First-principles data

The neutral F interstitial in In4GaAl2As7 (R3m, no. 160) (calculated in a cell of 42 atoms) was studied in PBEsol+D3(BJ), where its theoretical E_gap (HOMO-LUMO) equals 0.000 eV.
Within LDA, a neutral native Al interstitial in InGa2AlSb4 (P-42m, no. 111) (calculated in a cell of 32 atoms) is found to have a theoretical E_gap (HOMO-LUMO) of 0.000 eV.
Within HSE06, the neutral Cu interstitial in Ge6SSe4Te (P1, no. 1) (calculated in a cell of 24 atoms) is found to have a theoretical E_gap (HOMO-LUMO) of 0.000 eV.
Within HSE06, Sn on the In site (next to 2 P and 2 Sb) in In2Ga8P5Sb5 (Cm, no. 8) (sublattice concentration 1/4) is found to have a theoretical E_gap (HOMO-LUMO) of 0.000 eV.
Hg2Ge2P3As (C2) was studied in r²SCAN, where its theoretical E_gap (HOMO-LUMO) equals 0.094 eV.
3R graphite (C) was studied in SCC-DFTB+LJ (tight binding), where its theoretical E_gap (HOMO-LUMO) equals 0.019 eV.
Within PBEsol, SnGeSi (I-4m2) is found to have a theoretical E_gap (HOMO-LUMO) of 0.160 eV.
A neutral Pb vacancy in PbTiO3 (P21/m, no. 11) (calculated in a cell of 30 atoms) was studied in r²SCAN+rVV10, where its theoretical E_gap (HOMO-LUMO) equals 1.223 eV.
Within rVV10, a neutral Hf interstitial in HfSn3S6Se2 (Pm) (24-atom cell) is found to have a theoretical E_gap (HOMO-LUMO) of 0.000 eV.
Within HSE06, vanadium on the Mn site (next to 4 Co and 4 Mn) in Mn2CoAl (F-43m, no. 216) (sublattice concentration 1/16) (remark: doubtful) is found to have a theoretical E_gap (HOMO-LUMO) of 0.000 eV, a total spin magnetic moment of the cell of 62 Bohr magnetons and a maximum site-projected spin moment of 3.841 Bohr magnetons.
Within HISS, vanadium on the Mo site in molybdite (MoO3) (25% V-doped) is found to have a theoretical E_gap (HOMO-LUMO) of 1.820 eV, a total spin magnetic moment of the cell of 1 Bohr magnetons and a maximum site-projected spin moment of 0.758 Bohr magnetons.
Within ωB97X, a neutral U antisite on the Mn site in Ba2UMnO6 (Fm-3m, no. 225) (calculated in a cell of 40 atoms) is found to have a theoretical E_gap (HOMO-LUMO) of 6.056 eV, a total spin magnetic moment of the cell of 19 Bohr magnetons and a maximum site-projected spin moment of 4.506 Bohr magnetons.
A neutral Ga vacancy (site 3 of 5) in InGa5As3Sb3 (Pmm2, no. 25) (calculated in a cell of 24 atoms) was studied in HSE06, where its theoretical E_gap (HOMO-LUMO) equals 0.000 eV.
Within r²SCAN+D3(BJ), N on the O site (site 2 of 3) in HgZn3O4 (Pmn21, no. 31) (sublattice concentration 1/16) is found to have a theoretical E_gap (HOMO-LUMO) of 0.054 eV.
P on the S site (5-fold site) in CsLiMgS2 (C2/m, no. 12) (sublattice concentration 1/12) was studied in M11, where its theoretical E_gap (HOMO-LUMO) equals 6.389 eV, its total spin magnetic moment of the cell equals 1 Bohr magnetons and its maximum site-projected spin moment equals 0.351 Bohr magnetons.
A neutral Sb antisite on the Ge site (6-fold site) in Ge2Sb4STe7 (Cm, no. 8) (calculated in a cell of 42 atoms) was studied in HSE06, where its theoretical E_gap (HOMO-LUMO) equals 0.000 eV.
Within PBEsol, a neutral Te interstitial in Hg2Zn3Te5 (Cm) (30-atom cell) is found to have a theoretical E_gap (HOMO-LUMO) of 0.086 eV.
layered perovskite Rb2NiF4 was studied in DD-RSH-CAM, where its theoretical E_gap (HOMO-LUMO) equals 10.43 eV and its maximum site-projected spin moment equals 1.873 Bohr magnetons.
Within HSE06, As on the Te site (site 1 of 4) in Cd3STe2 (P1, no. 1) (sublattice concentration 1/8) is found to have a theoretical E_gap (HOMO-LUMO) of 0.000 eV.
C on the N site (site 3 of 4) in B7N4P3 (Imm2, no. 44) (12.5% C-doped) was studied in r²SCAN, where its theoretical E_gap (HOMO-LUMO) equals 0.000 eV.
Within HSE12s, a neutral Ga vacancy in Ga2AlBN4 (P-42m, no. 111) (calculated in a cell of 32 atoms) (remark: doubtful) is found to have a theoretical E_gap (HOMO-LUMO) of 1.046 eV.
Sn on the Al site in Ta3Al2C (P4132, no. 213) (sublattice concentration 1/8) was studied in rSCAN, where its theoretical E_gap (HOMO-LUMO) equals 0.000 eV.
Within vdW-DF3-opt1, BaIrAlO6 (P312, no. 149) is found to have a theoretical E_gap (HOMO-LUMO) of 0.000 eV.
Within LDA, Hg on the In site (site 1 of 4) in In4Ga2PAs5 (P1, no. 1) (sublattice concentration 1/12) is found to have a theoretical E_gap (HOMO-LUMO) of 0.000 eV.
As on the Se site in Mg2CdZnSe4 (I-42m, no. 121) (sublattice concentration 1/16) was studied in DD-r²SCANH, where its theoretical E_gap (HOMO-LUMO) equals 0.000 eV.
A neutral Sb antisite on the Ga site (next to 2 As and 2 Sb) in Ga4AsSb3 (P-4m2, no. 115) (calculated in a cell of 32 atoms) was studied in PBEsol, where its theoretical E_gap (HOMO-LUMO) equals 0.000 eV.
Within HSE06, Sb on the Te site (next to 2 In, 1 La and 3 Sr) in Sr2LaInTe4 (P2/m, no. 10) (sublattice concentration 1/16) is found to have a theoretical E_gap (HOMO-LUMO) of 0.000 eV.
A neutral native Cd interstitial in MgCd2ZnSe4 (P-42m, no. 111) (calculated in a cell of 32 atoms) was studied in DD-r²SCANH, where its theoretical E_gap (HOMO-LUMO) equals 1.554 eV.
Within HSE06+D3(BJ), Sn on the As site (3-fold site) in As4Se3 (R-3m, no. 166) (sublattice concentration 1/16) is found to have a theoretical E_gap (HOMO-LUMO) of 0.000 eV.
Sb on the Te site (next to 6 Sn) in Sn4Ge2S3Te3 (Pm, no. 6) (sublattice concentration 1/6) was studied in HSE06 (remark: doubtful: the cell isn't fully relaxed), where its theoretical E_gap (HOMO-LUMO) equals 0.000 eV.
Within LDA, Ga on the Sn site (next to 2 S and 4 Se) in Pb5Sn3SSe7 (Pm, no. 6) (sublattice concentration 1/6) is found to have a theoretical E_gap (HOMO-LUMO) of 0.000 eV.
Bi on the Te site in Mo2SSe2Te (P3m1, no. 156) (sublattice concentration 1/4) was studied in DD-RSH-CAM (remark: doubtful: the step to a band edge, which was taken from another method's bands, may not hold here), where its theoretical E_gap (HOMO-LUMO) equals 0.000 eV.